First-principles data

transition-state theory on RPBE with r2SCAN+rVV10's prefactor gives a single Cu adatom at an A step (with a square microfacet), with Si in every second site of its edge, of Cu(111) (remark: the same calculation in r2SCAN+rVV10 missed its lab check on barriers; the added element's arrangement is assumed; only a scale, as the barrier is under 3 kT) a terrace diffusion hop rate per path at 100 °C of 1.6e+11 s⁻¹, a terrace diffusion hop rate per path at 250 °C of 3.3e+11 s⁻¹ and a terrace diffusion hop rate per path at 400 °C of 4.9e+11 s⁻¹.